DFT results

Compound, Space group, Functional, Result
Ba2 La1 S3, P-3m1, r2SCAN+rVV10, unscreened plasma energy of free electrons 2.83 eV; least unscreened plasma energy over polarisations 1.54 eV; lowest plasmon 1.45 eV; interband onset 0.39 eV; width of clear window above plasmon 0.21 eV; sunlight absorbed by an opaque piece 69 %
BaIn3Ge, I4mm, DFT-r2SCAN, unscreened plasma energy of free electrons 4.06 eV; least unscreened plasma energy over polarisations 1.85 eV; lowest plasmon 10.94 eV; plasmonic quality −ε1/ε2 at 633 nm 0.08; sunlight absorbed by an opaque piece 37 %; daylight through a 10 nm film 16 %
Al4 In2 La3, C2/m, DFT-r2SCAN, unscreened plasma energy of free electrons 3.45 eV; least unscreened plasma energy over polarisations 2.96 eV; lowest plasmon 12.18 eV; sunlight absorbed by an opaque piece 50 %; daylight through a 10 nm film 29 %; width of hyperbolic range 0.00 eV
Pd1 Y1, Pm-3m, DFT-r2SCAN, unscreened plasma energy of free electrons 6.53 eV; lowest plasmon 11.13 eV; plasmonic quality −ε1/ε2 at 633 nm 0.73; sunlight absorbed by an opaque piece 39 %; daylight through a 10 nm film 49 %; mean interband ε2 from 800 to 2500 nm 5.6
Ge2 Pd1 Zr2, C2/m, DFT-r2SCAN, unscreened plasma energy of free electrons 2.79 eV; least unscreened plasma energy over polarisations 2.47 eV; lowest plasmon 17.25 eV; sunlight absorbed by an opaque piece 48 %; daylight through a 10 nm film 25 %; width of hyperbolic range 0.00 eV
Ag1 La2 Rh1 Zn4, Amm2, DFT-r2SCAN, unscreened plasma energy of free electrons 3.58 eV; least unscreened plasma energy over polarisations 3.02 eV; lowest plasmon 12.24 eV; plasmonic quality −ε1/ε2 at 633 nm 0.09; sunlight absorbed by an opaque piece 39 %; daylight through a 10 nm film 23 %
tetragonal calcium disilicide, -, DFT-r2SCAN, unscreened plasma energy of free electrons 4.15 eV; least unscreened plasma energy over polarisations 3.18 eV; lowest plasmon 15.11 eV; plasmonic quality −ε1/ε2 at 633 nm 0.31; sunlight absorbed by an opaque piece 41 %; daylight through a 10 nm film 41 %
Co1 S1 Sn1, Pmn21, DFT-r2SCAN, unscreened plasma energy of free electrons 3.05 eV; least unscreened plasma energy over polarisations 1.91 eV; lowest plasmon 19.45 eV; sunlight absorbed by an opaque piece 51 %; daylight through a 10 nm film 20 %; width of hyperbolic range 0.22 eV
Hf3 Pd4 Zn4, Immm, DFT-r2SCAN, unscreened plasma energy of free electrons 4.28 eV; least unscreened plasma energy over polarisations 2.60 eV; lowest plasmon 13.28 eV; plasmonic quality −ε1/ε2 at 633 nm 0.37; sunlight absorbed by an opaque piece 37 %; daylight through a 10 nm film 28 %
Mo1 V2 W6, P-3m1, DFT-r2SCAN, unscreened plasma energy of free electrons 6.49 eV; lowest plasmon 10.81 eV; plasmonic quality −ε1/ε2 at 633 nm 0.04; sunlight absorbed by an opaque piece 37 %; daylight through a 10 nm film 19 %; width of hyperbolic range 0.00 eV
Hf1 Pt9 Y2, P4/mmm, DFT-r2SCAN, unscreened plasma energy of free electrons 4.05 eV; least unscreened plasma energy over polarisations 3.94 eV; lowest plasmon 13.06 eV; sunlight absorbed by an opaque piece 45 %; daylight through a 10 nm film 10 %; width of hyperbolic range 0.00 eV
Mg3 Ru2 Sn3 Zn1, P-62m, DFT-r2SCAN, unscreened plasma energy of free electrons 3.70 eV; least unscreened plasma energy over polarisations 3.33 eV; lowest plasmon 15.82 eV; sunlight absorbed by an opaque piece 48 %; daylight through a 10 nm film 24 %; width of hyperbolic range 0.00 eV